Simulation summary

wurtzite ZnO (space group P6₃mc), substitutional copper on the zinc site next to an oxygen vacancy defect (Cu_Zn–Vac_O), charge 0, spin 1/2, about Cs symmetry, nucleus: Zn with 3 O at 2.00 to 2.01 Å, 2.99 Å from the atom with the most spin by DD-PBE0 on HSE06 geometries (remark: this charge is never the stable one) → ⁶⁷Zn quadrupolar coupling constant C_Q 5.07 MHz, atomic spin population (Voronoi partitioning) 0.000 electrons